Fe1 Ga2 Ir3 (P4/mmm, no. 123) by HLE17 -> electronic DOS in a window of about ±0.2 eV centered on the Fermi energy 0.360 states/eV per atom, degree of spin polarisation around EF -53.37 %, highest spin magnetic moment among all atomic sites 3.235 μB
RhIn2 (Fm-3m) by PBEsol -> electronic DOS in a window of about ±0.2 eV centered on the Fermi energy 0.509 states/eV per atom, Fermi velocity averaged over the Fermi surface 8.560 10⁵ m/s, shear modulus (VRH average) 31.93 GPa, Young's modulus (Voigt–Reuss–Hill average) 87.26 GPa, elastic tensor component C11 151.2 GPa, elastic tensor component C12 87.67 GPa
monoclinic cobalt monogermanide (C2/m, no. 12) by HSE06 -> electronic DOS in a window of about ±0.2 eV centered on the Fermi energy 0.281 states/eV per atom
C2 Cr2 N3 Zr3 (I4mm, no. 107) by PBEsol -> electronic DOS in a window of about ±0.2 eV centered on the Fermi energy 0.357 states/eV per atom, degree of spin polarisation around EF 32.47 %, highest spin magnetic moment among all atomic sites 2.740 μB
Au4 Ca5 Mg1 (P4/mmm, no. 123), -1.2% uniaxial strain along [001] by r2SCAN+D3(BJ) -> electronic DOS in a window of about ±0.2 eV centered on the Fermi energy 0.645 states/eV per atom
Al1 Ir6 Zr1 (P4/mmm, no. 123), +1% uniaxial strain along [001] by r2SCAN -> electronic DOS in a window of about ±0.2 eV centered on the Fermi energy 0.822 states/eV per atom, energy relative to the unstrained structure 1.036 meV per atom, tension-positive uniaxial stress 2.107 GPa
Fe3Cd (Pm-3n) by r2SCAN+rVV10 -> electronic DOS in a window of about ±0.2 eV centered on the Fermi energy 0.889 states/eV per atom, degree of spin polarisation around EF -64.56 %, highest spin magnetic moment among all atomic sites 2.893 μB
S4 Te2 V2 W1 (P3m1, no. 156) by rev-vdW-DF2 -> electronic DOS in a window of about ±0.2 eV centered on the Fermi energy 0.531 states/eV per atom, degree of spin polarisation around EF -45.35 %, highest spin magnetic moment among all atomic sites 0.751 μB